Calculated properties

formula	space group	system	theory	remark	result	experiment
In4Te3 (tetraindium tritelluride)	R-3m	(10-11)-oriented surface, thickness t = 7.4 Å	DFT-PBEsol	-	theoretical band gap 0.00 eV	bulk In4Te3 (In4Se3 type, orthorhombic, Pnnm): band gap = 0.48 eV (direct)
TiMoS2Se2	P3m1	neutral missing S atom (v_S) (site 2 of 4), 36-atom supercell	PBE+D3(BJ)	-	mean outward shift of the defect site's first shell of neighbours 0.071 Å; largest shift of a host atom 0.140 Å	-
IrPtSi2	P21/m	-	SevenNet-0 (machine-learned potential)	-	formation energy -0.71 eV per atom	-
Li4Ag4SO3	Imm2	-	revPBE+D3(BJ)	doubtful: it includes the strain energy of another functional's geometry	energy of mixing from LiAgO and LiAgS in the I4/mmm structure 40.27 meV/atom	-
h-magnesium oxide	P63/mmc	(10-10)-oriented surface, thickness t = 9.1 Å	RPBE	doubtful: it includes the strain energy of another functional's geometry	surface energy 0.94 J/m²	MgO (Fm-3m): mean surface energy = 1.04 J/m² (powder, heat of solution)
Hf3ZrGe4Si4	C222	-	DFT-PBEsol	-	mean distance from Hf to its 10 nearest neighbours 2.830 Å	-
ordered Cd0.5Hg0.5S0.5Se0.5	R3m	-	DFT (LDA)	-	lattice constant a 4.192 Å; lattice constant c 20.56 Å	-
ordered Cd0.5Hg0.5S0.5Te0.5	P3m1	neutral missing S atom (v_S), 36-atom supercell	DFT-PBE	-	mean outward shift of the defect site's first shell of neighbours 0.726 Å; largest shift of a host atom 0.762 Å	-
alpha-Ga2O3	R-3c	(0001) surface, 4.5 Å film	revPBE	doubtful: it includes the strain energy of another functional's geometry	surface energy 1.19 J/m²	-
HfSi2	Fddd	-	DFT-PBE	-	density of states within about 0.4 eV of the Fermi level 0.322 states/eV per atom	-
CaMnO3	Pnma	(100) surface, 5.3 Å film	DFT-PBEsol	not the ground state	largest spin moment on one atom 2.179 μB	-
ordered WSe0.5Te1.5	C2/m	-	rev-vdW-DF2	-	mean electron effective mass 0.45 electron masses	-
tetragonal zinc fluoride	-	(0 0 1)-oriented surface, thickness t = 4.7 Å	DFT-r2SCAN	-	electron affinity 3.47 eV	-
ordered BiSbSe1.5Te1.5	C2/m	-	PBE+D3	-	formation energy -0.27 eV per atom	-
phi-AgIn2	I4/mcm	(1 0 1)-oriented surface, thickness t = 10.8 Å	revPBE	-	work function 3.89 eV	-
ordered ZnS0.4Se0.4Te0.2	Imm2	-	DFT-PBEsol	-	theoretical smallest direct gap 1.083 eV	-